According to PET-OMAD-S (machine-learned potential), ZrSi5C6 (R3) has an elastic constant C44 of 122.0 GPa, a Poisson's ratio (Hill average) of 0.245, a longitudinal speed of sound in a polycrystal of 9.671 km/s, a transverse speed of sound in a polycrystal of 5.619 km/s and an elastic Debye temperature of 829.9 K.